With DFT-PBEsol, we obtain for Y2NO in R-3m (remark: without LO-TO splitting) a highest zone-center phonon of 464 cm⁻¹. With DFT-HSE06, we obtain for Sn2Si3C4Ge in P3m1 (+1% uniaxial strain along [11-20]) a volume of 14.5 Å³ per atom. Calculations on Hf2Ge in I4/mcm (-3% biaxial strain in the (001) plane) with DFT-PBEsol (remark: without LO-TO splitting) yield a highest zone-center phonon of 264 cm⁻¹. Calculations on calcium hexafluorotitanate (CaTiF6) in Fm-3m, #225 with DFT-HSE06 yield a theoretical band gap of 7.13 eV. With DFT-HSE06, we obtain for BaMg2O3 in Immm a lattice constant a of 3.576 Å, a lattice constant b of 4.170 Å, a lattice constant c of 10.58 Å, a density of 4.923 g/cm³ and a mean distance to the nearest neighbour of 2.150 Å. With DFT-HSE06, we obtain for TlCu3O2 in P2, #3 (under 5 GPa) a theoretical smallest direct gap of 0.399 eV. Calculations on Ta2RhNiCu2Al2 in P-4m2 (on the lattice of Hf2RhNiCu2Al2) with DFT-r2SCAN yield a phonon-limited resistivity at 300 K of 56.7 μΩ cm. With MACE-MPA-0 (machine-learned potential), we obtain for TiRhCu in C2/c, #15 a formation energy of -0.47 eV per atom. Calculations on BiTeF in P63mc, #186 (biaxially strained by -1% in the (0001) plane) with DFT-r2SCAN yield a theoretical band gap of 1.59 eV. With PET-OMat-S (machine-learned potential), we obtain for MgZn2SeTe2 in Imm2 (+4.5% shear strain between [100] and [010]) an energy relative to the unstrained cell of 2.225 meV/atom and a shear stress of 0.547 GPa. With DFT-PBEsol, we obtain for Ti2Si3C5 in R3m (remark: without LO-TO splitting) a highest zone-center phonon of 839 cm⁻¹. Calculations on GaAlAs2Sb4 in Cm with DFT-PBEsol yield a formation energy of 0.03 eV per atom. With DFT-r2SCAN, we obtain for ordered Mg0.25Zn0.75Te in P3m1, #156 a lattice constant a of 4.367 Å, a lattice constant c of 14.46 Å, a density of 5.083 g/cm³ and a mean distance to the nearest neighbour of 2.666 Å. Calculations on Sn3TeSe8 in R-3m with DFT-HSE06 (remark: doubtful: it includes the strain energy of another functional's geometry) yield a formation energy of -0.26 eV per atom. With DFT-PBEsol, we obtain for BaLaAuGa in F-43m, #216 a formation energy of -0.48 eV per atom. Calculations on Cd2GeSiAs4 in I-4, #82 (under 3 GPa) with PET-OMat-S (machine-learned potential) yield a lowest optical phonon at the zone centre (negative if imaginary) of 36.23 cm⁻¹.